| crystal | case | theory | remark | result |
|---|---|---|---|---|
| an O vacancy in amorphous InGaZnO4 of low density (5.24 g/cm³) | 168-atom sample no. 5 | r2SCAN + transition-state theory | a learned potential made the glass; not checked against measurements; corrected for the glass's own relaxation | log10 of the defect's diffusivity in cm²/s (charge +2, at 100 °C) -27.1; log10 of the defect's diffusivity in cm²/s (charge +2, at 200 °C) -21.3; log10 of the defect's diffusivity in cm²/s (charge +2, at 300 °C) -17.5; log10 of the defect's diffusivity in cm²/s (charge +2, at 400 °C) -14.9 |
| interstitial hydrogen in amorphous indium gallium zinc oxide (In:Ga:Zn = 1:1:2) | mean over samples | HISS + transition-state theory with r2SCAN prefactors | a learned potential made the glass; the activation energy is too high, to judge by measurements | log10 of the defect's diffusivity in cm²/s (charge +1, at 100 °C) -18.5; log10 of the defect's diffusivity in cm²/s (charge +1, at 200 °C) -14.9; log10 of the defect's diffusivity in cm²/s (charge +1, at 300 °C) -12.6; log10 of the defect's diffusivity in cm²/s (charge +1, at 400 °C) -11.0 |
| interstitial hydrogen in amorphous indium gallium zinc oxide (In:Ga:Zn = 1:4:1) | 174-atom sample no. 6 | DD-PBE0 + transition-state theory with r2SCAN prefactors | a learned potential made the glass; the activation energy is too high, to judge by measurements | log10 of the defect's diffusivity in cm²/s (charge +1, at 100 °C) -21.2; log10 of the defect's diffusivity in cm²/s (charge +1, at 200 °C) -16.9; log10 of the defect's diffusivity in cm²/s (charge +1, at 300 °C) -14.1; log10 of the defect's diffusivity in cm²/s (charge +1, at 400 °C) -12.1 |
| V_O defect in amorphous In-Ga-Zn oxide, In/Ga/Zn = 1/3/6 | 154-atom sample no. 7 | DD-PBE0 + transition-state theory with r2SCAN prefactors | a learned potential made the glass; not checked against measurements | log10 of the defect's diffusivity in cm²/s (charge +2, at 100 °C) -27.7; log10 of the defect's diffusivity in cm²/s (charge +2, at 200 °C) -22.4; log10 of the defect's diffusivity in cm²/s (charge +2, at 300 °C) -18.9; log10 of the defect's diffusivity in cm²/s (charge +2, at 400 °C) -16.4 |
| V_O defect in amorphous In-Ga-Zn oxide, In/Ga/Zn = 1/3/2 | mean over samples | HSE06 (relaxed in HSE06) + transition-state theory with r2SCAN prefactors | a learned potential made the glass; not checked against measurements | log10 of the defect's diffusivity in cm²/s (at 100 °C, Fermi level at the conduction band minimum, with trapping at charge 0) -27.1; log10 of the defect's diffusivity in cm²/s (at 200 °C, Fermi level at the conduction band minimum, with trapping at charge 0) -21.6; log10 of the defect's diffusivity in cm²/s (at 300 °C, Fermi level at the conduction band minimum, with trapping at charge 0) -18.0; log10 of the defect's diffusivity in cm²/s (at 400 °C, Fermi level at the conduction band minimum, with trapping at charge 0) -15.5 |
| V_O defect in amorphous In-Ga-Zn oxide, In/Ga/Zn = 3/1/1 | mean over samples | HSE06 + transition-state theory with r2SCAN prefactors | a learned potential made the glass; not checked against measurements | log10 of the defect's diffusivity in cm²/s (charge +2, at 100 °C) -19.3; log10 of the defect's diffusivity in cm²/s (charge +2, at 200 °C) -15.5; log10 of the defect's diffusivity in cm²/s (charge +2, at 300 °C) -13.0; log10 of the defect's diffusivity in cm²/s (charge +2, at 400 °C) -11.3 |
| V_O defect in amorphous In-Ga-Zn oxide, In/Ga/Zn = 4/1/1 | 174-atom sample no. 7 | r2SCAN + transition-state theory | a learned potential made the glass; not checked against measurements | log10 of the defect's diffusivity in cm²/s (charge +2, at 100 °C) -21.4; log10 of the defect's diffusivity in cm²/s (charge +2, at 200 °C) -17.3; log10 of the defect's diffusivity in cm²/s (charge +2, at 300 °C) -14.7; log10 of the defect's diffusivity in cm²/s (charge +2, at 400 °C) -12.9 |
| an O vacancy in amorphous In-Ga oxide (In:Ga = 1:1) | 180-atom sample no. 4 | r2SCAN + transition-state theory | a learned potential made the glass; not checked against measurements; corrected for the glass's own relaxation | log10 of the defect's diffusivity in cm²/s (at 100 °C, Fermi level at the conduction band minimum, with trapping at charge 0) -21.8; log10 of the defect's diffusivity in cm²/s (at 200 °C, Fermi level at the conduction band minimum, with trapping at charge 0) -17.5; log10 of the defect's diffusivity in cm²/s (at 300 °C, Fermi level at the conduction band minimum, with trapping at charge 0) -14.6; log10 of the defect's diffusivity in cm²/s (at 400 °C, Fermi level at the conduction band minimum, with trapping at charge 0) -12.7 |
| an O vacancy in amorphous In-Zn oxide (In:Zn = 1:5) | 150-atom sample no. 6 | HSE06 + transition-state theory with r2SCAN prefactors | a learned potential made the glass; not checked against measurements | log10 of the defect's diffusivity in cm²/s (charge +2, at 100 °C) -16.2; log10 of the defect's diffusivity in cm²/s (charge +2, at 200 °C) -13.2; log10 of the defect's diffusivity in cm²/s (charge +2, at 300 °C) -11.3; log10 of the defect's diffusivity in cm²/s (charge +2, at 400 °C) -10.0 |
| an O vacancy in amorphous In-Ga-Zn oxide (In:Ga:Zn = 4:2:3) | 168-atom sample no. 3 | HISS + transition-state theory with r2SCAN prefactors | a learned potential made the glass; not checked against measurements; corrected for the glass's own relaxation | log10 of the defect's diffusivity in cm²/s (charge +2, at 100 °C) -24.8; log10 of the defect's diffusivity in cm²/s (charge +2, at 200 °C) -19.7; log10 of the defect's diffusivity in cm²/s (charge +2, at 300 °C) -16.4; log10 of the defect's diffusivity in cm²/s (charge +2, at 400 °C) -14.1 |
| V_O defect in amorphous In-Ga-Zn oxide, In/Ga/Zn = 5/1/6 | 162-atom sample no. 4 | HISS + transition-state theory with r2SCAN prefactors | a learned potential made the glass; not checked against measurements | log10 of the defect's diffusivity in cm²/s (at 100 °C, Fermi level at the conduction band minimum, with trapping at charge 0) -18.8; log10 of the defect's diffusivity in cm²/s (at 200 °C, Fermi level at the conduction band minimum, with trapping at charge 0) -15.2; log10 of the defect's diffusivity in cm²/s (at 300 °C, Fermi level at the conduction band minimum, with trapping at charge 0) -12.8; log10 of the defect's diffusivity in cm²/s (at 400 °C, Fermi level at the conduction band minimum, with trapping at charge 0) -11.2 |
| V_O in amorphous Ga-Zn-O (Ga:Zn = 1:5 at. ratio) | 150-atom sample no. 3 | HSE06 (relaxed in HSE06) + transition-state theory with r2SCAN prefactors | a learned potential made the glass; not checked against measurements | log10 of the defect's diffusivity in cm²/s (at 100 °C, Fermi level at the conduction band minimum, with trapping at charge 0) -33.0; log10 of the defect's diffusivity in cm²/s (at 200 °C, Fermi level at the conduction band minimum, with trapping at charge 0) -26.4; log10 of the defect's diffusivity in cm²/s (at 300 °C, Fermi level at the conduction band minimum, with trapping at charge 0) -22.2; log10 of the defect's diffusivity in cm²/s (at 400 °C, Fermi level at the conduction band minimum, with trapping at charge 0) -19.2 |
| V_O in amorphous In-Zn-O (In:Zn = 1:3 at. ratio) | 153-atom sample no. 7 | DD-PBE0 + transition-state theory with r2SCAN prefactors | a learned potential made the glass; not checked against measurements; corrected for the glass's own relaxation | log10 of the defect's diffusivity in cm²/s (at 400 °C, Fermi level at the conduction band minimum, with trapping at charge 0) -11.2 |
| interstitial H in amorphous Ga2O3 | 180-atom sample no. 7 | r2SCAN + transition-state theory | a learned potential made the glass; the activation energy is too high, to judge by measurements | log10 of the defect's diffusivity in cm²/s (at 100 °C, Fermi level at the conduction band minimum, with trapping at charge -1) -17.0; log10 of the defect's diffusivity in cm²/s (at 200 °C, Fermi level at the conduction band minimum, with trapping at charge -1) -13.9; log10 of the defect's diffusivity in cm²/s (at 300 °C, Fermi level at the conduction band minimum, with trapping at charge -1) -11.9; log10 of the defect's diffusivity in cm²/s (at 400 °C, Fermi level at the conduction band minimum, with trapping at charge -1) -10.4 |
| H interstitial in amorphous Ga-Zn-O (Ga:Zn = 1:2) | 156-atom sample no. 4 | HISS + transition-state theory with r2SCAN prefactors | a learned potential made the glass; the activation energy is too high, to judge by measurements | log10 of the defect's diffusivity in cm²/s (at 100 °C, Fermi level at the conduction band minimum, with trapping at charge -1) -21.4; log10 of the defect's diffusivity in cm²/s (at 200 °C, Fermi level at the conduction band minimum, with trapping at charge -1) -17.2; log10 of the defect's diffusivity in cm²/s (at 300 °C, Fermi level at the conduction band minimum, with trapping at charge -1) -14.4; log10 of the defect's diffusivity in cm²/s (at 400 °C, Fermi level at the conduction band minimum, with trapping at charge -1) -12.4 |
| V_O in amorphous Ga-Zn-O (Ga:Zn = 2:1 at. ratio) | 168-atom sample no. 3 | HISS + transition-state theory with r2SCAN prefactors | a learned potential made the glass; not checked against measurements | log10 of the defect's diffusivity in cm²/s (charge +2, at 100 °C) -26.2; log10 of the defect's diffusivity in cm²/s (charge +2, at 200 °C) -20.8; log10 of the defect's diffusivity in cm²/s (charge +2, at 300 °C) -17.3; log10 of the defect's diffusivity in cm²/s (charge +2, at 400 °C) -14.8 |